Calculated properties

When a Σ = 17 (410) CSL boundary in molybdenum whose loose site and tight site are each occupied by a substitutional sulfur impurity is calculated with PET-MAD (a learned potential), the mean segregation energy ΔE<sub>seg</sub> per point defect is -1.73 eV, the grain boundary formation energy is 0.497 J/m² and the excess free volume is 1.02 Å. We ran DFT-r2SCAN on a Σ9(114) boundary in copper with sulfur substituting for the host atom at the large-volume site and found that its mean segregation energy ΔE<sub>seg</sub> per point defect is -0.274 eV, its grain boundary formation energy is 0.571 J/m² and its excess free volume is 0.887 Å. We ran PET-MAD (a learned potential) on a 3-fold supercell of the (10-11) ruthenium grain boundary with carbon occupying interstice 1 and found that its mean segregation energy ΔE<sub>seg</sub> per point defect is -0.316 eV, its grain boundary formation energy is 0.27 J/m² and its excess free volume is 0.175 Å.